Calculated properties

[LDA on r2SCAN+rVV10 geometries] free-standing α-PbO2-type (Pbcn) TiO2(100) slab with 2 cation layers, pristine surface, indexed using lattice parameters 4.5, 5.5 and 4.9 Å (remark: not checked against measurements; the film left that phase as it relaxed, and what it became depends on the search; these methods wrongly put other TiO2 phases below rutile): energy difference ΔE relative to the bulk tetragonal rutile (P42/mnm) phase = 1157.5 meV per cation